Calculated properties

According to GGA-PBEsol, AgBiS2 [R-3m] has a formation energy from the elements of -0.20 eV/atom. Experiment gives AgBiS2 (phase not stated) a formation enthalpy of -118.6 kJ/mol, or -0.3073 eV/atom (298 K, EMF).

At the GGA-PBEsol level, Al6S7 [P21/m] shows a formation energy from the elements of -0.88 eV/atom.

According to LDA, cristobalite SiO2 [P41212] (remark: doubtful: it includes the strain energy of another functional's geometry) has a formation energy from the elements of -3.13 eV/atom. In experiments on SiO2 (P41212), the formation enthalpy is -909 kJ/mol (α-cristobalite, 298 K).

According to RPBE, a free-standing 2D crystal of W3S4Se2 [Cm] (1 layer) (remark: doubtful: it includes the strain energy of another functional's geometry) has a formation energy from the elements of -0.63 eV/atom.

At the GGA-PBE level, Cd3SeTe2 [Imm2] (remark: doubtful: it includes the strain energy of another functional's geometry) shows a formation energy from the elements of -0.49 eV/atom.

At the GGA-PBE level, Mg3Zn2O5 [C2/m] (remark: doubtful: it includes the strain energy of another functional's geometry) shows a formation energy from the elements of -2.02 eV/atom.

At the GGA-PBEsol level, Co2ZrSi2 [I4/mmm] shows a formation energy from the elements of -0.88 eV/atom.

At the r2SCAN+D3(BJ) level, a sheet of γ-GaSe [R3m] (1 layer) shows a formation energy from the elements of -0.63 eV/atom.

According to PET-OMat-S+D3(BJ) (machine-learned potential), WSSe [P-3m1] has a formation energy from the elements of -0.75 eV/atom.

According to LDA, FeSe [P4/nmm] (remark: doubtful: it includes the strain energy of another functional's geometry) has a formation energy from the elements of -0.34 eV/atom. Experiment gives FeSe (P4/nmm) a formation enthalpy of -75.3 kJ/mol (298 K).

At the LDA level, B2 RuAl shows a formation energy from the elements of -0.64 eV/atom. In the lab, it shows a formation enthalpy of -120 kJ/mol.

At the MACE-MPA-0 (machine-learned potential) level, GaAlSe3 [Cc] shows a formation energy from the elements of -0.73 eV/atom.

At the GGA-PBE level, monoclinic CuF2 [P21/c] (remark: doubtful: it includes the strain energy of another functional's geometry) shows a formation energy from the elements of -1.42 eV/atom. Measurements on CuF2 (P21/c) find a formation enthalpy of -131.2 kcal/mol (298 K).

At the r2SCAN+SOC level, TiPtSe2Te2 [P3m1] (remark: doubtful: it includes the strain energy of another functional's geometry) shows a formation energy from the elements of -0.69 eV/atom.

At the SevenNet-l3i5 (machine-learned potential) level, Mn3FeCo4P4 [Pm] shows a formation energy from the elements of -0.64 eV/atom.

At the PET-OMat-S (machine-learned potential) level, 1T-RhTe2 shows a formation energy from the elements of -0.40 eV/atom.

According to GGA-PBEsol, VWN2 [Imm2] has a formation energy from the elements of -0.93 eV/atom.

According to PBE+D3(BJ), Hf3S5Te [R3] has a formation energy from the elements of -1.54 eV/atom.

At the GGA-PBEsol level, NaSrP [P-62m] (remark: doubtful: it includes the strain energy of another functional's geometry) shows a formation energy from the elements of -0.81 eV/atom.

According to PBE+D3(BJ), As2Se3 [C2/m] has a formation energy from the elements of -0.13 eV/atom. As measured, As2Se3 (phase not stated) has a formation enthalpy of -102.6 kJ/mol.

At the GGA-PBEsol level, Ca3BN3 [P4/mmm] shows a formation energy from the elements of -1.14 eV/atom.

According to r²SCAN, Mn2CoPtNi12 [I4/mmm] has a formation energy from the elements of -0.11 eV/atom.

At the rev-vdW-DF2 level, FeNi2Br6 [C2/m] shows a formation energy from the elements of -0.60 eV/atom.

At the vdW-DF-cx level, Ru2GeSi [P21] (remark: doubtful: it includes the strain energy of another functional's geometry) shows a formation energy from the elements of -0.40 eV/atom.

According to LAK, Hf3ZrS8 [P2/m] (remark: doubtful: it includes the strain energy of another functional's geometry) has a formation energy from the elements of -1.82 eV/atom.

At the GGA-PBE level, MnFeNi2 [I-4m2] shows a formation energy from the elements of 0.01 eV/atom.

At the GGA-PBE level, TiV3O8 [P2/m] shows a formation energy from the elements of -2.57 eV/atom.

According to LDA, InGaPAs [R3m] has a formation energy from the elements of -0.23 eV/atom.

At the PBE+D3(BJ) level, W3MoS8 [Imm2] shows a formation energy from the elements of -0.98 eV/atom.

At the MACE-MPA-0 (machine-learned potential) level, Nb2TaCN2 [I4mm] shows a formation energy from the elements of -0.85 eV/atom.

According to GGA-PBEsol, Li4La4Si5Ge [Cm] has a formation energy from the elements of -0.66 eV/atom.

According to GGA-PBE, Cs2CoNiCl6 [P-3m1] has a formation energy from the elements of -1.25 eV/atom.